Measurements on Mn4N (Pm-3m) find a saturation moment per atom of 0.2 μB (0 K). We ran r2SCAN on antiperovskite Mn4N and found that its net spin moment is 2.8 μB per atom.

We ran HSE12s on paramontroseite VO2 (Pnma) (-1.2% biaxial strain in the (010) plane) and found that its net spin moment is 0.3 μB per atom.

We ran LDA on tetragonal AlAuNi2 (P4/mmm) (on the lattice of Ni2AuGa) and found that its net spin moment is 0.0 μB per atom.

When rhombohedral ErAgTe2 (R-3m) is calculated with HISS, the net spin moment is 0.8 μB per atom.

We ran LDA on CrCuSi2Te6 (R3) and found that its net spin moment is 0.2 μB per atom.

We ran OFR2 on cubic Ru2MnAs (Fm-3m) and found that its net spin moment is 1.0 μB per atom.

We ran HISS on Gd2MnCo2 (Immm) (remark: not the ground state; doubtful: it relaxed to a cell whose proportions differ from the given one's by over 8%) and found that its net spin moment is 4.7 μB per atom.

When NbIrTiAl (F-43m) is calculated with PBEsol (remark: not the ground state), the net spin moment is 0.5 μB per atom.